At the DFT-r2SCAN level, rock-salt GaN (#225) shows a formation energy of -0.2 eV/atom. When GaN (P63mc) is measured, the formation enthalpy is -37.7 kcal/mol, or -0.817 eV/atom (N2 equilibrium pressure). At the HSEsol level, Sr16SnV7O32 (#12) shows a formation energy of -2.9 eV/atom. According to DFT-r2SCAN, Ca8O7(O2) (Immm) (no spin) has a formation energy of -3.0 eV/atom. At the r2SCAN+rVV10 level, Y4SnN3 (#194) shows a formation energy of -1.7 eV/atom. At the DFT-r2SCAN level, CrB2 (#166) shows a formation energy of -0.3 eV/atom. As measured, CrB2 (C32, hexagonal, P6/mmm) has a formation enthalpy of -31 kcal/mol. At the DFT-r2SCAN level, Zr5RuSb3 (#193) shows a formation energy of -0.7 eV/atom. At the DFT-r2SCAN level, HfTe (#187) shows a formation energy of -0.8 eV/atom. According to DFT-r2SCAN, Ba4LaAu7F32 (#1) has a formation energy of -2.4 eV/atom.